Computed values

With a test of r2SCAN's magnetic order (no splitting calculated), we obtain for TlMn2SbTe (space group I41md) a HSE06 mean altermagnetic band splitting of 0.000 eV.

Calculations on Mn3Sb2 (space group P42/mcm) with r2SCAN+rVV10 yield a largest atom-resolved magnetic moment of 4.17 Bohr magnetons, a saturation magnetic polarisation J_s of 0.00 T and a lowest energy among non-FM spin configurations, referenced to FM of -318.5 meV per magnetic atom.

With r²SCAN, we obtain for AgSrAs (space group P63/mmc) a clamped-ion permittivity ε_∞ computed with the r2SCAN functional of 14.61.

With r2SCAN, with a core hole, we obtain for ReScC2 (space group P63/mmc) (element: Re) a site-averaged rhenium 4f7/2 XPS binding energy calculated with a core hole of 42.47 eV and a site-to-site spread in Re 4f7/2 binding energy (max − min) of 0.00 eV.

Calculations on Ir6Mn6Ta (space group Cmmm) with r²SCAN yield a volume of 14.2 Å^3/atom.

Calculations on CeNiC2 (space group Amm2) with GGA-PBE yield a volume of 13.1 Å^3/atom.

Calculations on WLaBaLiO6 (space group C2/c) with HSE yield a net magnetization of 0.00 Bohr magnetons per atom.

Calculations on Be11Cu6Zr2 (space group R3m) with r²SCAN yield a net magnetization of 0.00 Bohr magnetons per atom.

With GGA-PBE, we obtain for IrGe (space group Pnma) a rigidity modulus of 59 GPa and an elastic modulus (E) of 158 GPa.

With r2SCAN+rVV10, we obtain for Cs2SbBrCl6 (space group Fm-3m) a ΔH_f of -1.46 eV per atom.

With r2SCAN+rVV10, we obtain for TbKTe2 (space group R-3m) a ΔH_f of -1.67 eV per atom.

With r²SCAN, we obtain for AlMn3Mo2 (space group P63/mmc) (remark: the magnetic order is undecided) a largest atom-resolved magnetic moment of 2.78 Bohr magnetons, a saturation magnetic polarisation J_s of 0.00 T, a magnitude of the spin polarisation P at the Fermi energy of 0.0 % and a lowest energy among non-FM spin configurations, referenced to FM of -182 meV per magnetic atom.